Calculated properties

We ran r2SCAN+rVV10 on the reaction O-Si(nPr)(OMe)2* + H2O → O-Si(OH)(OMe)2* + C3H8 (co-reactant's ligand exchange; following O-H* + Si(nPr)(OMe)3 → O-Si(nPr)(OMe)2* + MeOH; the grafted Si is bonded to one O of the surface) on α-cristobalite SiO$_{2}$(101) with 4.9 single Si-OH groups per nm² (1.63 nm² surface cell) and found that its Si-O bond length of the newly formed bond in the product is 1.62 Å.